{"compound": "pristine β-Ga2O3(010)", "system": "etch step *Ga + *OH + HBr(g) → *Ga-Br + H2O(g) (HBr turning OH into H2O; once the site has reacted with 1 HBr), 1.37 nm² slab model", "method": "r2SCAN+rVV10", "remark": "the surface is metastable, as it has a lower form", "new Ga-Br bond length in the product [angstrom]": 2.45}